formula & symmetry & case & method & calculated smallest direct gap [eV] \\
\hline
KAg$_{2}$PS$_{4}$ & I-42m & - & PBE0 & 3.661 \\
AlB$_{7}$As$_{8}$ & Pmm2 & - & optB88-vdW & 0.593 \\
Mg$_{4}$GeSiO$_{8}$ & P3m1 & -0.8% uniaxial strain along [0001] & rev-vdW-DF2 & 4.053 \\
In$_{4}$SbAs$_{3}$ & P3m1 & -0.8% biaxial strain in the (0001) plane & PBEsol0 & 0.737 \\